DFT (PBEsol) gives a 2D sheet of Sc2BiSbTe6 a computed widest gap near the Fermi level of 1.145 eV and a computed gap between filled and empty levels of 1.145 eV.
DFT (PBEsol) predicts that the (100) facet of strontium platinum iodide (Sr2PtI) (space group P21/m) (d_slab = 12.3 Å) has a surface energy of 0.33 J/m².
r²SCAN+D3(BJ)+SOC predicts that ordered Cd0.2Zn0.8S0.4Te0.6 (space group R3m) has a computed smallest direct gap of 0.595 eV.
r2SCAN meta-GGA predicts that a Rh atom occupying a Ga lattice site in hexagonal YGaO3 (space group P63cm) (sublattice concentration 1/6) has a substitution energy of 4.44 eV.
HSE06+D3(BJ) gives SbSe2 (space group C2/m) a computed band gap of 1.19 eV.
r2SCAN meta-GGA gives the (11-20) surface of Ru2Ni3Cu2 (space group R3m) (6.4 Å film) a density of states within about 0.2 eV of the Fermi level of 0.946 states/eV per atom, a spin polarisation near the Fermi level of -38.64 % and a largest spin moment on one atom of 0.819 μB.
SOGGA gives a neutral Zr vacancy (site 1 of 2) in hafnium zirconium platinum telluride (HfZr2PtTe8) (space group P3m1) (36 atoms/cell) a density of states within about 0.4 eV of the Fermi level of 0.431 states/eV per atom.
HSE06 hybrid DFT gives the (010) facet of niobium platinum germanide (NbPtGe) (space group Pnma) (d_slab = 7.9 Å) a density of states within about 0.2 eV of the Fermi level of 0.563 states/eV per atom.
TM gives an Ir atom occupying a vanadium lattice site in A15 V3Co (sublattice concentration 1/24) a density of states within about 0.4 eV of the Fermi level of 1.088 states/eV per atom.
AM05 predicts that the (100) facet of Ag-Zn compound Ag4Zn (space group C2/m) (d_slab = 9.5 Å) has a work function of 3.75 eV.
PET-OMat-S (machine-learned potential) predicts that ordered Zn0.5Cd0.5SiAs2 (space group C2) has a volume of 23.5 Å³ per atom.
DFT (PBEsol) predicts that an Y atom occupying a Ti lattice site in rutile TiO2 (sublattice concentration 1/8) has a substitution energy of 1.59 eV.